Simulation summary

With PBEsol ΔSCF on HSE06 geometries, we obtain for a Ge atom (bonded to 1 F at 1.77 Å, 1 O at 1.89 Å and 2 Ge at 2.45 to 2.54 Å; bonded to the added F; 0.1 Å into the amorphous Al2O3 from the interface) at a Ge dangling bond (backed by three Ge) with added F (charge 0; 0.4 Å into the amorphous Al2O3 from the interface) in a stack of Ge(001)–Al2O3 interface (remark: atoms' shifts narrowly missed their lab check; one small model of the interface; the defect has rebonded away from its first site) a Ge 2p core-level shift relative to the same atom in the defect-free structure of 0.63 eV, an initial-state part of the defect-induced Ge 2p BE shift (same atom, with vs. without the defect) of 0.40 eV and a core-hole screening contribution to the Ge 2p shift with respect to the same atom in the absence of the defect of 0.23 eV.
Calculations on a Ge atom (bonded to 4 Si at 2.40 to 2.60 Å; 3.6 Å from the defect's centre; 0.9 Å into the Si0.5Ge0.5 from the interface) at a Si vacancy (charge -2; 3.5 Å into the Si0.5Ge0.5 from the interface) in a stack of pseudomorphic Si0.5Ge0.5 on Si(001) with PBEsol ΔSCF on HSE06 geometries (remark: atoms' shifts narrowly missed their lab check; one small model of the interface) yield a Ge 2p core-level shift (CLS) from the mean binding energy inside the Si0.5Ge0.5 in the absence of the defect of -0.71 eV, an initial-state component of the Ge 2p binding-energy shift, referenced to the average peak position inside the pristine Si0.5Ge0.5 of -0.65 eV and a contribution of final-state effects to the germanium 2p XPS peak shift from the mean position inside the Si0.5Ge0.5 without the defect of -0.06 eV.
Calculations on Ir on a lattice site (Ir_Ge) in diamond-cubic germanium in Fd-3m (at the measured lattice, charge -1, atom: Ge with 1 Ir at 2.35 Å and 3 Ge at 2.44 to 2.49 Å, 2.3 Å from the defect) with r2SCAN ΔSCF (remark: such values missed their lab check; the ground state's spin is unsure; one k-point can split like atoms by about 0.3 eV) yield a change in germanium 2p binding energy from its perfect-crystal value of -0.44 eV, an initial-state Ge 2p binding-energy shift with respect to the pristine crystal of -0.42 eV and a screening contribution to the Ge 2p binding-energy shift with respect to the pristine crystal of -0.02 eV.
Calculations on a Ge atom (bonded to 4 Si at 2.41 to 2.62 Å; 3.5 Å from the defect's centre; 6.4 Å into the Si0.75Ge0.25 from the other interface) at a Ge vacancy (charge -2; 7.6 Å into the Si0.75Ge0.25 from the interface) in a stack of Si0.75Ge0.25 biaxially strained to match the underlying Si(001) substrate with HSE06 ΔSCF (remark: atoms' shifts narrowly missed their lab check; one small model of the interface) yield a Ge 2p core-level shift relative to the same atom in the defect-free structure of -0.86 eV.